With r²SCAN, we obtain for CuGaAsCl in I2₁2₁2₁ ((100) plane strained biaxially by -2.4%, remaining dimensions unchanged) a calculated band gap of 0.6 eV.
With WC, we obtain for Sn₄SSeTe₆ in Pm (fixed Mo₄SSeTe₆ cell) a calculated band gap of 0.0 eV.
With DFT-LDA, we obtain for Li2P3 in C2/m (at 3 GPa) a calculated band gap of 0.7 eV.
With rVV10, we obtain for Al2B4N5As in Cm a calculated band gap of 0.0 eV.
Calculations on β-zinc pyrovanadate in C2/m with LAK yield a calculated band gap of 2.6 eV.
Calculations on ZnGaAlO₄ in R3m (+3.38% shear, axes [112̄0] and [11̄00]) with GGA-PBEsol yield a calculated band gap of 1.8 eV.
With HSE, we obtain for a sheet of ScBiSb2Te6 (+1.5% biaxial strain in its plane) a calculated band gap of 1.2 eV.
With GGA-PBE, we obtain for K₃AgCr₂O₈ in P3̄m1 (fixed K₃NaCr₂O₈ cell) a calculated band gap of 2.3 eV.
Calculations on K₂YCuI₆ in Fm3̄m with HSE yield a calculated band gap of 3.3 eV.
With PBE+D3(BJ), we obtain for InGaAl₂N₄ in P4̄2m ((100) plane strained biaxially by +4.5%, remaining dimensions unchanged) a calculated band gap of 1.5 eV.
With GGA-PBEsol, we obtain for Pb₂RuTaO₆ in P4/mmm (uniaxial [001] strain of +2%, laterally clamped) a calculated band gap of 0.0 eV.
With GGA-PBE, we obtain for Ru₂CoNi in P4/mmm (fixed Fe₂CoNi cell) a calculated band gap of 0.0 eV.